Simulation summary

Crystal & Symmetry & Functional & Average volume per atom [Å³ per atom] \\
\hline
ordered Sn0.5Si0.5F3 & P3 & r2SCAN meta-GGA & 13 \\